Simulation summary

Pb7Se3Te4 (R-3m), R-3m order with 14% unlike pairs; vdW-DF-C09 (remark: doubtful: it includes the strain energy of another functional's geometry); energy relative to the ordered R3m structure 0.361 meV/atom
orthorhombic Ga₃AlN₃P (Ima2, no. 46); r2SCAN; energy relative to the ordered R3m structure 19.86 meV/atom